At the r2SCAN, for the best-conducting or the mean polarisation level, NaMo6Se8 (space group R-3) (remark: above a zero of ε1 at 0.23 eV that is too damped to count) shows a first plasmon energy E_p (best-conducting or mean polarisation) of 21.60 eV.

At the r2SCAN, for the best-conducting or the mean polarisation level, In4Sn (space group R-3m) (wavelength: 633, thickness: 10) shows a first plasmon energy E_p (best-conducting or mean polarisation) of 11.73 eV.